ruthenium aluminide (Pm3̄m), fully relaxed (110)[001] shear deformation
functional: DFT-r2SCAN
remark: run without spin, though a magnetic state lies lower at the highest stress; past the first instability in r2SCAN
distance between the Ru-Al neighbours that the load stretches most (at 21% shear strain): 2.931 Å
distance between the Ru-Al neighbours that the load stretches most (at 24.5% shear strain): 2.999 Å
distance between the Ru-Al neighbours that the load stretches most (at 28% shear strain): 3.068 Å